[r2SCAN-D4//ωB97X-D3(BJ)] the gas-phase dissociation MoCpMe2 → MoMe2 + Cp (remark: not checked against measurements; a ground state's spin is unsure): BDE at 0 K = 3.01 eV
[CCSD(T)//ωB97X-D3(BJ)] splitting of a free LaH2(NH2) molecule into neutral LaH(NH2) and H fragments (remark: not checked against measurements): BDE at 0 K = 2.93 eV